DFT results

Within ωB97M-V/SMD//B3LYP-D4, the aqueous SiF3-OSiH3 + H3PO4 reaction (Si–O cleavage, SiO2 cluster model) (3 additional explicit water molecules, 1 M etchant, associative mechanism) (remark: this method missed its lab check) is found to have a relative free energy ΔG of the adduct IM1 at 25 °C (separated reactants taken as zero) of 10.6 kJ/mol. the aqueous Si(GeH3)(OH)2-GeH3 + H3PO4 reaction (Si–Ge cleavage, SiGe cluster model) (3 additional explicit water molecules, 1 M etchant, associative mechanism) was studied in PBE0-D3(BJ)/SMD//B3LYP-D4 (remark: this method missed its lab check), where its relative free energy ΔG of the adduct IM1 at 25 °C (separated reactants taken as zero) equals 50.8 kJ/mol.